compound & case & method & remark & ΔBE(Si 2p) vs. the interior mean of defect-free Si [eV] \\
\hline
(001)Si/SiO$_2$ structure (model no. 2) & Si atom (bonded to 2 O at 1.64 to 1.65 Å and 2 Si at 2.39 to 2.41 Å; 1.6 Å from the defect's centre; 1.4 Å into the Si from the interface) at a regular Si-Si bond with added H (charge -1; 1.6 Å into the Si from the interface) in a stack & r2SCAN ΔSCF on HSE06 geometries & atoms' shifts narrowly missed their lab check; one small model of the interface; the frozen core made Si's shifts 12% too large in test molecules & 0.72 \\